Q: What does transition-state theory on RPBE//r²SCAN+rVV10 give for the etch step *AsH2 + *AsH → *As + AsH3(g) (AsH3 forming from AsH2 and a neighbouring AsH; once the site has reacted with 3 HBr) on clean InAs(110) (1.57 nm² surface cell) (remark: not checked against measurements; a higher saddle may lie on the way; the initial surface may have a lower form)?
A: The log10 k for crossing the barrier at 25 °C (k in s⁻¹) is -6.6, the log10 k for crossing the barrier at 250 °C (k in s⁻¹) is 2.1 and the log10 k for crossing the barrier at 600 °C (k in s⁻¹) is 6.8.

Task: estimate the PBEsol result for the band of the Si-O stretch of OH bonded to Mo and Si (2 modes per cell) at the reacting site after the step O-H* + MoO2Cl2 → O-MoO2Cl* + HCl on 4H-SiC(0001) slab with one OH adsorbed on every first-layer Si atom (cell area 1.0 nm²) (remark: not checked against measurements; an idealized termination; the product may have lower forms).
Answer: surface-normal component of the infrared intensity per cell 16 km/mol

Q: What does r²SCAN on HSE06 geometries give for the Mg-S pair (MgSi–SO) in α-quartz SiO2 (space group P3221) (charge -1, spin 1/2, about C1 symmetry, nucleus: O with 1 Si at 1.57 Å and 1 Mg at 1.89 Å, 2.67 Å from the atom with the most spin) (remark: in a test radical the isotropic part was over 25% off the all-electron value)?
A: The a_iso(¹⁷O) is -57.0 MHz and the A_dip(¹⁷O) (A∥ = A_iso + 2A_dip) is -23.1 MHz.

Task: estimate the HSE06 on r²SCAN+rVV10 geometries result for sphalerite-type GaN with Li and Si occupying 8.33% and 16.7% of the cation sublattice, respectively (zero stress, one Ga36Si8Li4N48 special quasirandom structure (SQS)) (remark: this method missed its lab check).
Answer: calculated electronic band gap (counting any defect levels) 1.85 eV

Task: estimate the rev-vdW-DF2 result for an ordered monolayer of the amine C4H11N (R-NH2 → RNH2*, R = butyl) on clean Rh(111) single-crystal surface (4.02 molecules/nm², 1 per cell) (remark: not checked against measurements).
Answer: SAM formation energy per molecule vs the unfunctionalized surface and gas-phase precursor (negative if exothermic) -1.35 eV, areal reaction energy ΔE/A (uncoated surface and gas as reference, ΔE < 0 favorable) -5.4 eV/nm² and bare-substrate work function 5.46 eV

Task: estimate the rev-vdW-DF2//r²SCAN+rVV10 result for the removal of one surface atom as HfBr4(g) on initially bare monoclinic HfO2(-111), after adsorbing 10.7 HBr per nm² (1.31 nm² cell) (remark: not checked against measurements; a rebuilt layer, which a real surface needn't reach; an upper bound).
Answer: removal energy of the most easily removed site found, with surface species providing any ligands 3.15 eV

Q: What does ωB97M-V/SMD//B3LYP-D4 give for the aqueous cleavage of the Si-N bond of Si(SiH3)3-NHSiH3 (a cluster model of silicon-rich nitride) by water (extra explicit H2O: 3, medium: pure water, mechanism: associative) (remark: this method missed its lab check)?
A: The reactant complex (RC) electronic energy relative to infinitely separated reactants is -26.9 kJ mol⁻¹, the ΔE_elec of TS1 (Si–O formation, 2 H transfers) vs. separated reactants is 53.1 kJ mol⁻¹, the electronic energy of INT (adduct) relative to infinitely separated reactants is 46.4 kJ mol⁻¹, the ΔE(TS2, Si–N cleavage + H transfer) vs. separated reactants is 48.1 kJ mol⁻¹ and the relative electronic energy of the product complex (separated reactants set to zero) is -52.5 kJ mol⁻¹.

Q: What does harmonic transition-state theory on RPBE//rev-vdW-DF2 give for the reaction ScCp3* → Sc(cyclo[CCHCHCHCH])Cp2* + H* on Al/Sc-terminated Al3Sc(111) precovered with 2.5 CH3CH(CH2)CH3 per nm² (surface cell area 2.03 nm²) (remark: any barrier to entering the layer is left out; may be too fast, as any rise to the separated fragments isn't counted)?
A: The base-10 logarithm of the reaction probability per incident gas molecule at 300 °C, if not blocked by the layer is -19.3.

Task: estimate the HSE06 on r²SCAN geometries result for an O atom (bonded to 1 In and 2 Ga; 3.97 Å from the defect) at interstitial H (charge -1; as a hydroxyl; nearest metals In at 2.4 Å, In at 2.5 Å, In at 2.5 Å, In at 2.6 Å and Ga at 3.0 Å) in amorphous In-Ga oxide (In:Ga = 2:1) (remark: such values missed their lab check; a learned potential made the glass; metals trap two of the electrons, and in HSE06 such forms are almost never as stable as charge +1; includes a lasting rearrangement of the glass).
Answer: ¹⁷O quadrupolar coupling constant C_Q 4.11 MHz

Task: estimate the r²SCAN result for La diffusion by exchange with a vacancy in Mo (space group Im-3m) (occupying the Mo lattice site, associated with a missing Mo atom) (remark: this method missed its lab check on differences between solutes).
Answer: Q with thermal equilibrium vacancies 4.03 eV and E_a for diffusion at constant c_v 0.92 eV

Task: estimate the r²SCAN result for a Zn atom (bonded to 4 O; 3.89 Å from the defect) at an O vacancy holding one H (charge +1; as H on metal; the missing O was bonded to 2 In and 2 Zn; nearest metals Zn at 1.9 Å, In at 2.0 Å, Zn at 2.3 Å, In at 2.4 Å and Ga at 3.4 Å) in melt-quenched amorphous InGaZnO4 (quench rate 3 K/ps) (remark: not checked against measurements; a learned potential made the glass; without the cell's charged background, about 0.2 eV higher per unit of positive charge; with the core hole its sign may differ).
Answer: Zn 1s BE shift (initial state only) vs. mean Zn BE of the defect-free film 0.44 eV and initial-state Zn 1s core-level shift (CLS) from the same atom's binding energy in the pristine structure 0.18 eV

Task: estimate the HSE06 on r²SCAN geometries result for a Zn atom (bonded to 4 O; 3.01 Å from the defect) at an O vacancy holding one H (charge -1; as H on metal; the missing O was bonded to 3 Ga; nearest metals Ga at 1.5 Å, Ga at 1.7 Å, Ga at 2.1 Å, Zn at 3.6 Å and Ga at 3.6 Å) in non-crystalline Ga-Zn oxide of metal composition Ga:Zn = 2:1 (remark: such values missed their lab check; a learned potential made the glass; metals trap two of the electrons).
Answer: C_Q(⁶⁷Zn) 17.6 MHz

Task: estimate the LAK on r²SCAN geometries result for a Ga atom (neighbours O at 1.87, 1.92, 1.96 and 1.97 Å; H at 1.69 Å; nearest metal Zn at 2.77 Å; 1.69 Å from the defect) at an O vacancy holding two H (charge 0; as two H on metals; the missing O was bonded to 3 Ga; nearest metals Ga at 1.8 Å, Ga at 2.1 Å, Ga at 2.2 Å, Ga at 3.1 Å and Zn at 3.4 Å) in amorphous Ga-Zn oxide (Ga:Zn = 5:1) (remark: such values missed their lab check; a learned potential made the glass).
Answer: quadrupole interaction constant C_Q of the ⁷¹Ga nucleus 16.3 MHz and quadrupolar asymmetry parameter η_Q 0.48

Q: What does RPBE//r²SCAN+rVV10 give for the etch step CHF3(g) → CHF2 (on 2 Zr) + F (on 1 Zr) (CHF3 breaking its C-F bond) on bare ZrN(100) (1.36 nm² cell) (remark: not checked against measurements; its electronic state is in doubt)?
A: The activation energy from the adsorbed state is 0.64 eV, the transition-state energy relative to the separated reactants is 0.81 eV, the transition-state energy relative to the final state, E_TS − E_FS is 3.18 eV and the overall barrier height, max(E_j − E_i) for state j after state i is 0.81 eV.

Task: estimate the LAK ΔSCF on r²SCAN geometries result for an added F atom (bonded to 2 Zr at 2.09 to 2.10 Å with an angle of 142°; 2.5 Å into the orthorhombic Hf0.5Zr0.5O2 from the electrode's outer plane that the polarization points towards) at interstitial F (2.5 Å into the orthorhombic Hf0.5Zr0.5O2 from the electrode's outer plane that the polarization points towards) in a stack of orthorhombic Hf0.5Zr0.5O2 MIM structure (W(001) electrodes, O excess of 6.0 atoms/nm²) (remark: atoms' shifts narrowly missed their lab check; one small model of the interface; the stack has a lower, rebuilt form; includes a wider rearrangement of the stack; the oxide's binding energies are probably too high).
Answer: F 1s BE (vs. E_F, calibrated to one measured line) 685.41 eV

Task: estimate the LAK on r²SCAN geometries result for Pmc2₁ MgZnO2 with an Ce-for-Mg substitution level of 3.12% (6.6×10²⁰ cm⁻³) (ordered-alloy model without spin-orbit coupling, periodic arrangement of neutral dopant atoms, undoped bulk r2SCAN cell dimensions) (remark: not checked against measurements).
Answer: root-mean-square matrix element for electron scattering by dopants, multiplied by the cell volume, at wavevector transfer 0.56 Å⁻¹ and 0.78 eV from the band edge 67 eV Å³

Q: What does ωB97X-D3(BJ) give for the reactant complex of the gas-phase protolysis MoBr4 + CH3CH(CH3)OH → Mo(CH3CH(CH3)O)Br3 + HBr (triplet)?
A: The H-Br internuclear distance for the bond formed in going from reactants to products is 2.72 Å and the Mayer bond order for the hydrogen–bromine bond established in the course of the reaction is 0.00.

Q: What does r²SCAN+rVV10 give for polar orthorhombic (space group No. 29) HfO2 co-substituted with Y (12.5% of cation sites) and Ge (6.25% of cation sites) plus compensating O-site vacancies (3.12% of O sites) (zero stress, one Hf26Y4Ge2O62 special quasirandom structure (SQS)) (remark: not checked against measurements)?
A: The average high-frequency dielectric constant ε_∞ is 4.54.

Task: estimate the r²SCAN result for Pd2Al3 intermetallic (space group P-3m1) (D5₁₃ structure, uniaxial tension along [2-1-10], all other stress components relaxed) (remark: this method missed its lab check; in r2SCAN an instability sets in before the peak).
Answer: ideal tensile strength σ_ideal at the first Cauchy stress maximum 21.3 GPa and ratio of theoretical strength to Young's modulus (σ_th/E) 0.112

Task: estimate the HSE06 result for F on As's site in free-standing monolayer arsenene (buckled honeycomb) (remark: depends on the cell's size; the same atoms are lower as another defect; such values missed their lab check).
Answer: (0/+) CTL above the VBM -0.17 eV, donor ionization energy (0/+) 2.44 eV and absolute (+1/0) transition level (vacuum level = 0) -6.02 eV

Q: What does LDA on r²SCAN+rVV10 geometries give for a free-standing (0001) film of 10 cation layers cut from wurtzite (P63mc) ZnO (2×2 cell, with 2 × (F⁻ added on the positive face and H⁺ added on the negative face) per 36 Å² cell) (remark: not checked against measurements)?
A: The surface energy (mean of both faces, relative to the crystal and free HF at 0 K) is 0.38 J m-2, the energy relative to bulk wurtzite (P63mc) and isolated HF at 0 K is 42.6 meV per cation and the HF uptake energy of the bare film, normalised to the number of charge pairs placed on its faces (negative if favourable) is -3.356 eV.

Q: What does r²SCAN give for an O atom (bonded to 4 In; 3.32 Å from the defect) at interstitial H (charge +1; as a hydroxyl; nearest metals In at 2.5 Å, In at 2.6 Å, In at 2.7 Å, In at 2.8 Å and In at 3.2 Å) in non-crystalline In-Zn oxide of metal composition In:Zn = 5:1 (remark: not checked against measurements; a learned potential made the glass; without the cell's charged background, about 0.2 eV higher per unit of positive charge; with the core hole its sign may differ)?
A: The O 1s BE shift (initial state only) vs. mean O BE of the defect-free film is 0.08 eV and the initial-state O 1s core-level shift (CLS) from the same atom's binding energy in the pristine structure is 0.13 eV.

Q: What does HSE06 give for N on O's site next to interstitial Cu in alpha-Al2O3 (space group R-3c) (charge -1, spin 1/2, about C1 symmetry, nucleus: Al with 5 O at 1.79 to 2.08 Å and 1 Cu at 2.12 Å, with the most spin) (remark: this charge is never the stable one; the isotropic part lacks core polarization)?
A: The ²⁷Al Fermi contact coupling A_iso is 1121 MHz and the ²⁷Al anisotropic hyperfine constant b (A∥ = a + 2b) is 30.3 MHz.

Task: estimate the ωB97M-V/SMD//B3LYP-D4 with no outer waters result for the aqueous conversion of [Zr(H3SiO4)(OH)2(H2O)3]⁺ (distorted octahedral, singlet, ligand bound by 1 O, protonated at O ×3) to [Zr(H3SiO4)(OH)2(H2O)4]⁺ (pentagonal bipyramidal, singlet, ligand bound by 1 O, protonated at O ×3) (balanced by liquid water; ligand, in any protonation state: silicate) (remark: not checked against measurements).
Answer: ΔG° at 25 °C 35.2 kJ mol⁻¹

Task: estimate the optB88-vdW//rev-vdW-DF2 result for the reaction MoF5* + H* → MoF4* + HF* on Si-terminated Mo3Si(110) precovered with 14.8 H per nm² (1.35 nm² cell) (remark: the same calculation in rev-vdW-DF2 missed its lab check on clean surfaces' barriers; the layer rearranges into a higher form than its reference, and a lower one may exist; only an estimate, as no saddle converged).
Answer: transition-state destabilisation relative to the clean surface, both energies referenced to the gas (positive = less stable) 1.10 eV

Q: What does r²SCAN give for a freestanding 2.32 nm (0001) film of Ti (space group P63/mmc) (conduction along [1-100] at 300 K, 10 atomic planes thick) (remark: not checked against measurements; magnetic here, unlike the bulk, perhaps spuriously; functionals differ widely on its moments)?
A: The ballistic electrical conductance per unit transverse length is 16.9 G₀/nm, the ballistic conductance per unit area is 0.565 ×10¹⁵ S/m², the ballistic conductance per area normalized to the bulk value is 0.951, the conductivity normalised by its bulk value at the same constant τ is 0.846 and the majority-spin ballistic conductance fraction G_maj/(G_maj + G_min) is 56 %.

Task: estimate the PBEsol ΔSCF on HSE06 geometries result for an O atom (bonded to 2 In at 2.11 to 2.16 Å and 2 Hf at 2.20 to 2.25 Å; 2.4 Å from the defect's centre; 0.2 Å into the amorphous In2O3 from the interface) at an O vacancy (charge 0; 1.3 Å into the amorphous In2O3 from the interface) in a stack of amorphous In2O3 with an amorphous HfO2 overlayer (remark: atoms' shifts narrowly missed their lab check; one small model of the interface).
Answer: O 1s core-level shift with respect to the mean binding energy in the interior of a-In2O3 without the defect 0.50 eV, O 1s ΔBE (initial-state part, ref. mean BE inside a-In2O3 without the defect) 0.37 eV and final-state shift ΔE_FS(O 1s) vs. the mean line inside a-In2O3 without the defect 0.13 eV

Task: estimate the RPBE+D4 result for cobalt diffusion in the Cu lattice (remark: the same calculation in r2SCAN missed its lab check).
Answer: migration energy of the Co–vacancy pair on Cu sites 1.03 eV

Task: estimate the TASK on r²SCAN geometries result for 4H-SiC (space group P6₃mc) in which Zn replaces 2.78% of the Si atoms (1.3×10²¹ cm⁻³) (neutral impurity under periodic boundary conditions, hexagonal-layer site surrounded by 4 C, site-symmetry group 3m, cell held at the undoped r2SCAN lattice, without spin-orbit coupling) (remark: not checked against measurements; another form is close in energy, and other methods may prefer it; its carriers are neither clearly free nor bound).
Answer: net magnetisation per impurity atom 1.91 μ_B, μ(Zn) 0.18 μ_B and mag. moment on the atoms bonded to Zn 0.68 μ_B

Task: estimate the CCSD(T)//ωB97X-D3(BJ) result for the gas-phase dissociative electron attachment e⁻ + SiF3(NEt2) → SiF3 + NEt2⁻ (remark: not checked against measurements).
Answer: reaction threshold energy from thermochemistry at 0 K 3.85 eV

Task: estimate the r²SCAN result for an O atom (bonded to 3 In; to 3 In and 1 Zn without the defect; 2.98 Å from the defect) at an O vacancy (charge +2; the missing O was bonded to 2 In and 1 Zn; nearest metals Zn at 1.9 Å, In at 2.2 Å, In at 2.3 Å, In at 3.2 Å and In at 3.5 Å) in amorphous multicomponent oxide with In, Ga and Zn cations in a mole ratio of 10:1:1 (remark: not checked against measurements; a learned potential made the glass; without the cell's charged background, about 0.2 eV higher per unit of positive charge; with the core hole its sign may differ).
Answer: O 1s BE shift (initial state only) vs. mean O BE of the defect-free film 0.44 eV and initial-state O 1s core-level shift (CLS) from the same atom's binding energy in the pristine structure 0.13 eV

Q: What does HSE06 give for V_Ga near the interface of pseudomorphic Al0.5Ga0.5N on GaN(0001) (d = 1.6 Å from interface 1 into Al0.5Ga0.5N, the Ga face (0001) of GaN against Al0.5Ga0.5N, 4-fold N coordination) (remark: one site in one model)?
A: The M_tot (spin) for charge state -2 is 1 μ_B, the d_min(N–N) across the vacancy, q = -2 is 3.50 Å and the highest Hirshfeld atomic spin density, on N, q = -2 is 0.74 μ_B.